DFT results

titanium tin oxide (TiSn2O6) [P4_2/mnm] was studied in r2SCAN, where its equilibrium crystal shape (ECS) elongation equals 1.4, its flatness of the Wulff construction equals 1, its fractional area of the dominant set of symmetry-equivalent faces on the Wulff polyhedron equals 48 %, its mean surface energy of the equilibrium morphology equals 1.24 J m⁻², its formation energy of a 5 nm nanoparticle equals -2.203 eV per atom and its sphericity (Wulff construction) equals 0.90. Within r2SCAN+rVV10, lanthanum yttrium oxide (La3YO6) [R-3] is found to have an equilibrium crystal shape (ECS) elongation of 1, a flatness of the Wulff construction of 1.05, a fractional area of the dominant set of symmetry-equivalent faces on the Wulff polyhedron of 37 %, a mean surface energy of the equilibrium morphology of 1.17 J m⁻², a formation energy of a 5 nm nanoparticle of -3.602 eV per atom and a sphericity (Wulff construction) of 0.936. Within r2SCAN, Sr4As2O [I4/mmm] is found to have an equilibrium crystal shape (ECS) elongation of 1, a flatness of the Wulff construction of 1.04, a fractional area of the dominant set of symmetry-equivalent faces on the Wulff polyhedron of 36 %, a mean surface energy of the equilibrium morphology of 0.63 J m⁻², a formation energy of a 5 nm nanoparticle of -1.710 eV per atom and a sphericity (Wulff construction) of 0.91. Lu2Be2GeO7 [P-42_1m] was studied in r2SCAN, where its equilibrium crystal shape (ECS) elongation equals 1.23, its flatness of the Wulff construction equals 1, its fractional area of the dominant set of symmetry-equivalent faces on the Wulff polyhedron equals 57 %, its mean surface energy of the equilibrium morphology equals 1.333 J m⁻², its formation energy of a 5 nm nanoparticle equals -2.966 eV per atom and its sphericity (Wulff construction) equals 0.89. mercury beryllium sulfide (Hg3BeS4) [I-42m] was studied in r2SCAN+rVV10, where its equilibrium crystal shape (ECS) elongation equals 1, its flatness of the Wulff construction equals 1.17, its fractional area of the dominant set of symmetry-equivalent faces on the Wulff polyhedron equals 59 %, its mean surface energy of the equilibrium morphology equals 0.444 J m⁻², its formation energy of a 5 nm nanoparticle equals -0.362 eV per atom and its sphericity (Wulff construction) equals 0.92. lanthanum bismuth telluride (La3BiTe2) [Cmmm] was studied in r2SCAN+rVV10, where its equilibrium crystal shape (ECS) elongation equals 1.02, its flatness of the Wulff construction equals 1.03, its mean surface energy of the equilibrium morphology equals 0.614 J m⁻², its formation energy of a 5 nm nanoparticle equals -1.483 eV per atom and its sphericity (Wulff construction) equals 0.81. TiPt8 [I4/mmm] was studied in r2SCAN, where its equilibrium crystal shape (ECS) elongation equals 1.11, its flatness of the Wulff construction equals 1, its fractional area of the dominant set of symmetry-equivalent faces on the Wulff polyhedron equals 51 %, its mean surface energy of the equilibrium morphology equals 1.938 J m⁻², its formation energy of a 5 nm nanoparticle equals -0.253 eV per atom and its sphericity (Wulff construction) equals 0.94. Within r2SCAN, cerium chromium boride (CeCr2B6) [Immm] is found to have an equilibrium crystal shape (ECS) elongation of 1.17, a flatness of the Wulff construction of 1.112, a fractional area of the dominant set of symmetry-equivalent faces on the Wulff polyhedron of 44 %, a mean surface energy of the equilibrium morphology of 2.66 J m⁻², a formation energy of a 5 nm nanoparticle of -0.388 eV per atom and a sphericity (Wulff construction) of 0.94. Within r2SCAN, FeIr5 [Cmmm] is found to have an equilibrium crystal shape (ECS) elongation of 1.01, a flatness of the Wulff construction of 1.009, a mean surface energy of the equilibrium morphology of 2.58 J m⁻², a formation energy of a 5 nm nanoparticle of 0.229 eV per atom and a sphericity (Wulff construction) of 0.92. Nb5Al intermetallic [Cmmm] was studied in r2SCAN, where its equilibrium crystal shape (ECS) elongation equals 1, its flatness of the Wulff construction equals 1.06, its fractional area of the dominant set of symmetry-equivalent faces on the Wulff polyhedron equals 33 %, its mean surface energy of the equilibrium morphology equals 2.26 J m⁻², its formation energy of a 5 nm nanoparticle equals 0.183 eV per atom and its sphericity (Wulff construction) equals 0.95. ilmenite-type NiMnO3 was studied in r2SCAN, where its equilibrium crystal shape (ECS) elongation equals 1, its flatness of the Wulff construction equals 1.558, its fractional area of the dominant set of symmetry-equivalent faces on the Wulff polyhedron equals 42 %, its mean surface energy of the equilibrium morphology equals 1.40 J m⁻², its formation energy of a 5 nm nanoparticle equals -1.638 eV per atom and its sphericity (Wulff construction) equals 0.91. Ba(BF4)F [Pmn2_1] was studied in r2SCAN, where its equilibrium crystal shape (ECS) elongation equals 1.04. trirutile NiTa2O6 was studied in r2SCAN+rVV10, where its equilibrium crystal shape (ECS) elongation equals 1.24, its flatness of the Wulff construction equals 1, its fractional area of the dominant set of symmetry-equivalent faces on the Wulff polyhedron equals 38 %, its mean surface energy of the equilibrium morphology equals 1.544 J m⁻², its formation energy of a 5 nm nanoparticle equals -2.599 eV per atom and its sphericity (Wulff construction) equals 0.94. scandium hafnium nitride (Sc5HfN4) [C2/m] was studied in r2SCAN, where its equilibrium crystal shape (ECS) elongation equals 1.02, its flatness of the Wulff construction equals 1.11, its fractional area of the dominant set of symmetry-equivalent faces on the Wulff polyhedron equals 60 %, its mean surface energy of the equilibrium morphology equals 1.33 J m⁻², its formation energy of a 5 nm nanoparticle equals -1.538 eV per atom and its sphericity (Wulff construction) equals 0.82. MgNi3Si2 [C2/m] was studied in r2SCAN, where its equilibrium crystal shape (ECS) elongation equals 1.02, its flatness of the Wulff construction equals 1.03, its fractional area of the dominant set of symmetry-equivalent faces on the Wulff polyhedron equals 35.6 %, its mean surface energy of the equilibrium morphology equals 1.54 J m⁻², its formation energy of a 5 nm nanoparticle equals -0.282 eV per atom and its sphericity (Wulff construction) equals 0.93. Mg2SnSiP4 [I-4] was studied in r2SCAN+rVV10, where its equilibrium crystal shape (ECS) elongation equals 1.01, its flatness of the Wulff construction equals 1, its mean surface energy of the equilibrium morphology equals 1.00 J m⁻², its formation energy of a 5 nm nanoparticle equals -0.276 eV per atom and its sphericity (Wulff construction) equals 0.94. tin telluride (Sn3Te) [P4/mmm] was studied in r2SCAN+rVV10, where its equilibrium crystal shape (ECS) elongation equals 1.02, its flatness of the Wulff construction equals 1, its mean surface energy of the equilibrium morphology equals 0.49 J m⁻², its formation energy of a 5 nm nanoparticle equals 0.041 eV per atom and its sphericity (Wulff construction) equals 0.93. Within r2SCAN+rVV10, yttrium germanide (YGe3) [Cmcm] is found to have an equilibrium crystal shape (ECS) elongation of 1.04, a flatness of the Wulff construction of 1.08, a fractional area of the dominant set of symmetry-equivalent faces on the Wulff polyhedron of 26 %, a mean surface energy of the equilibrium morphology of 1.121 J m⁻², a formation energy of a 5 nm nanoparticle of -0.328 eV per atom and a sphericity (Wulff construction) of 0.96. Within r2SCAN, lutetium rhenium carbide (Lu2ReC2) [Pnma] is found to have an equilibrium crystal shape (ECS) elongation of 1.08, a flatness of the Wulff construction of 1.12, a fractional area of the dominant set of symmetry-equivalent faces on the Wulff polyhedron of 40 %, a mean surface energy of the equilibrium morphology of 1.904 J m⁻², a formation energy of a 5 nm nanoparticle of -0.341 eV per atom and a sphericity (Wulff construction) of 0.90. Within r2SCAN, Sr3Pt intermetallic [P6_322] is found to have an equilibrium crystal shape (ECS) elongation of 1.13, a flatness of the Wulff construction of 1, a fractional area of the dominant set of symmetry-equivalent faces on the Wulff polyhedron of 26 %, a mean surface energy of the equilibrium morphology of 0.54 J m⁻², a formation energy of a 5 nm nanoparticle of -0.392 eV per atom and a sphericity (Wulff construction) of 0.97. gallium titanium oxide (Ga4TiO8) [C2/m] was studied in r2SCAN, where its equilibrium crystal shape (ECS) elongation equals 1.04, its flatness of the Wulff construction equals 1.4, its fractional area of the dominant set of symmetry-equivalent faces on the Wulff polyhedron equals 35 %, its mean surface energy of the equilibrium morphology equals 1.17 J m⁻², its formation energy of a 5 nm nanoparticle equals -2.257 eV per atom and its sphericity (Wulff construction) equals 0.888. Ga7AlAs8 [F-43m] was studied in r2SCAN+rVV10, where its equilibrium crystal shape (ECS) elongation equals 1, its flatness of the Wulff construction equals 1, its mean surface energy of the equilibrium morphology equals 0.889 J m⁻², its formation energy of a 5 nm nanoparticle equals -0.296 eV per atom and its sphericity (Wulff construction) equals 0.92. KNaLaNbO5 [P4/nmm] was studied in r2SCAN, where its equilibrium crystal shape (ECS) elongation equals 1, its flatness of the Wulff construction equals 1.109, its fractional area of the dominant set of symmetry-equivalent faces on the Wulff polyhedron equals 54 %, its mean surface energy of the equilibrium morphology equals 0.65 J m⁻², its formation energy of a 5 nm nanoparticle equals -2.850 eV per atom and its sphericity (Wulff construction) equals 0.93. Within r2SCAN+rVV10, Sn3Te2Se [P-3m1] is found to have an equilibrium crystal shape (ECS) elongation of 1.04, a flatness of the Wulff construction of 1, a fractional area of the dominant set of symmetry-equivalent faces on the Wulff polyhedron of 34 %, a mean surface energy of the equilibrium morphology of 0.35 J m⁻², a formation energy of a 5 nm nanoparticle of -0.246 eV per atom and a sphericity (Wulff construction) of 0.96. scandium titanium nitride (Sc5Ti3N8) [R-3m] was studied in r2SCAN+rVV10, where its equilibrium crystal shape (ECS) elongation equals 1, its flatness of the Wulff construction equals 1, its fractional area of the dominant set of symmetry-equivalent faces on the Wulff polyhedron equals 100 %, its mean surface energy of the equilibrium morphology equals 1.679 J m⁻² and its formation energy of a 5 nm nanoparticle equals -2.007 eV per atom. Within r2SCAN, Lu2TiO5 [Cmcm] is found to have an equilibrium crystal shape (ECS) elongation of 1.03, a flatness of the Wulff construction of 1.38, a fractional area of the dominant set of symmetry-equivalent faces on the Wulff polyhedron of 50 %, a mean surface energy of the equilibrium morphology of 0.943 J m⁻², a formation energy of a 5 nm nanoparticle of -3.519 eV per atom and a sphericity (Wulff construction) of 0.86. Within r2SCAN+rVV10, CaIn intermetallic [I4/mmm] is found to have an equilibrium crystal shape (ECS) elongation of 1, a flatness of the Wulff construction of 1, a fractional area of the dominant set of symmetry-equivalent faces on the Wulff polyhedron of 48 %, a mean surface energy of the equilibrium morphology of 0.83 J m⁻², a formation energy of a 5 nm nanoparticle of -0.407 eV per atom and a sphericity (Wulff construction) of 0.94. Within r2SCAN, Sc3ZrN4 [Cmmm] is found to have an equilibrium crystal shape (ECS) elongation of 1.02, a flatness of the Wulff construction of 1, a mean surface energy of the equilibrium morphology of 1.45 J m⁻², a formation energy of a 5 nm nanoparticle of -2.008 eV per atom and a sphericity (Wulff construction) of 0.81. Within r2SCAN+rVV10, CsCl-type LaIn is found to have an equilibrium crystal shape (ECS) elongation of 1, a flatness of the Wulff construction of 1, a fractional area of the dominant set of symmetry-equivalent faces on the Wulff polyhedron of 50 %, a mean surface energy of the equilibrium morphology of 1.012 J m⁻², a formation energy of a 5 nm nanoparticle of -0.403 eV per atom and a sphericity (Wulff construction) of 0.96. Sr2Au3Cd5 intermetallic [Cmc2_1] was studied in r2SCAN+rVV10, where its equilibrium crystal shape (ECS) elongation equals 1.05, its flatness of the Wulff construction equals 1.001, its mean surface energy of the equilibrium morphology equals 0.86 J m⁻² and its formation energy of a 5 nm nanoparticle equals -0.295 eV per atom. Ba3In2Sn3 intermetallic [Cmcm] was studied in r2SCAN+rVV10, where its equilibrium crystal shape (ECS) elongation equals 1.07, its flatness of the Wulff construction equals 1.454, its fractional area of the dominant set of symmetry-equivalent faces on the Wulff polyhedron equals 33 %, its mean surface energy of the equilibrium morphology equals 0.58 J m⁻², its formation energy of a 5 nm nanoparticle equals -0.555 eV per atom and its sphericity (Wulff construction) equals 0.91. Within r2SCAN, Ti6GeN [R-3m] is found to have an equilibrium crystal shape (ECS) elongation of 1, a flatness of the Wulff construction of 1.04, a fractional area of the dominant set of symmetry-equivalent faces on the Wulff polyhedron of 41 %, a mean surface energy of the equilibrium morphology of 2.198 J m⁻², a formation energy of a 5 nm nanoparticle of -0.456 eV per atom and a sphericity (Wulff construction) of 0.97.